Calculated properties

the reaction Rh(cod)(Cp)* → Rh(cyclo[CCHCHCHCH])(cod)* + H* on Rh(111) precovered with 3.8 NH per nm² (1.57 nm² cell, cod: 1,5-cyclooctadiene) was studied in RPBE//rev-vdW-DF2 (remark: any barrier to entering the layer is left out), where its apparent activation barrier, referenced to the gas-phase reactant equals 1.09 eV.
Within optB88-vdW//rev-vdW-DF2, the reaction Si3H8* → SiH3SiHSiH3* + H* on Si-terminated C54-TiSi2(111) precovered with 10.3 Cl per nm² (1.36 nm² cell) (remark: the same calculation in rev-vdW-DF2 missed its lab check on clean surfaces' barriers; the layer has a lower arrangement that the search missed; the surface itself rearranges; counts from the reactant's rearranged layer; the top may be too high, as its layer is in a higher form than the reactant's; may include a further rebuilding of the surface) is found to have an apparent activation barrier, referenced to the gas-phase reactant of 1.59 eV.
HI(a) → H(a) + I(a) on the (0001) face of ruthenium precovered with iodine at 5.9 atoms/nm² (slab cell with a surface area of 1.02 nm²) was studied in optB88-vdW//rev-vdW-DF2 (remark: the same calculation in rev-vdW-DF2 missed its lab check on clean surfaces' barriers; any barrier to entering the layer is left out; the saddle is mainly another motion than the bond's breaking), where its apparent activation barrier, referenced to the gas-phase reactant equals -0.54 eV.
the surface reaction MoCl$_4$_ads → MoCl$_3$_ads + Cl_ads on Mo(110) with 6.2 × 10¹⁴ cm⁻² of preadsorbed O (slab cell with a surface area of 1.12 nm²) was studied in RPBE//rev-vdW-DF2 (remark: the layer rearranges into a higher form than its reference, and a lower one may exist), where its apparent activation barrier, referenced to the gas-phase reactant equals -1.92 eV and its ΔE$_a$,app (covered − clean), with gas-phase reference states equals 1.51 eV.
N$_2$H$_4$(ad) → 2 NH$_2$(ad) on Ir(111) (NH precoverage: 7.8 nm⁻²) (slab cell with a surface area of 1.03 nm²) was studied in RPBE//rev-vdW-DF2 (remark: the barrier may be too high, as the path starts above the reactants' lowest state; the layer rearranges into a higher form than its reference, and a lower one may exist; any barrier to entering the layer is left out), where its apparent activation barrier, referenced to the gas-phase reactant equals 1.03 eV.
Within RPBE//rev-vdW-DF2, *SiHCl$_3$ → *SiHCl$_2$ + *Cl on CoSi$_2$(111) (Si-terminated) is found to have an apparent activation barrier, referenced to the gas-phase reactant of 1.54 eV.
the reaction Si2H6* → 2 SiH3* on Si-terminated tetragonal MoSi2(112) precovered with 16.9 Si per nm² (slab cell with a surface area of 1.24 nm²) was studied in optB88-vdW//rev-vdW-DF2 (remark: the same calculation in rev-vdW-DF2 missed its lab check on clean surfaces' barriers; the layer has a lower arrangement that the search missed; the surface itself rearranges; counts from the reactant's rearranged layer), where its apparent activation barrier, referenced to the gas-phase reactant equals 0.37 eV and its ΔE$_a$,app (covered − clean), with gas-phase reference states equals 0.16 eV.
Within rev-vdW-DF2, the reaction Cu(acac)2* → Cu(acac)* + acac* on Al-terminated θ-CuAl2(001) precovered with 2.7 CH3CH(CH2)CH3 per nm² (1.83 nm² cell, acac: acetylacetonate) (remark: this method missed its lab check on clean surfaces' barriers; the surface itself rearranges; the layer rearranges into a higher form than its reference, and a lower one may exist; the search may have missed a lower arrangement of the layer) is found to have an apparent activation barrier, referenced to the gas-phase reactant of -4.03 eV.